{"formula": "short-circuited metal-insulator-metal stack (metal: Pt(111), insulator: wurtzite AlN(0001))", "case": "sharp-interface monodomain model, 16 cation planes numbered from tail to head of P, Pt (fcc, Fm-3m) strained to the film's in-plane cell", "xc": "r²SCAN+rVV10", "remark": "not checked against measurements; an electrode reconstructed", "layer-resolved out-of-plane cation–anion polar shift (cation layer 1) [Å]": 0.51, "layer-resolved out-of-plane cation–anion polar shift (cation layer 2) [Å]": 0.59, "layer-resolved out-of-plane cation–anion polar shift (cation layer 3) [Å]": 0.59, "layer-resolved out-of-plane cation–anion polar shift (cation layer 4) [Å]": 0.59, "layer-resolved out-of-plane cation–anion polar shift (cation layer 5) [Å]": 0.59, "layer-resolved out-of-plane cation–anion polar shift (cation layer 6) [Å]": 0.59}
{"formula": "beta-Si3N4", "sg": "P6_3/m", "case": "N site at Wyckoff position 2c, on the 3-fold axis", "xc": "r2SCAN", "on-site spring constant k_min of nitrogen in the most compliant direction [eV/Å²]": 10.6, "on-site force constant of N along the intermediate principal axis [eV/Å²]": 39.2, "on-site force constant of N along the stiffest direction [eV/Å²]": 39.2}